RPBE-D3//r²SCAN+rVV10 predicts that Hf(OEt)4 adsorbed on amorphous Si3N4 with 4.3 NH2 and 4.3 NH per nm² (coverage 0.43 per nm², intact) (remark: not checked against measurements; one small patch, and a learned potential made the glass; counts from the monomer, though the vapour can be largely dimers; the surface is metastable, as it has a lower form) has an adsorption energy, negative when adsorption is favourable of -1.91 eV.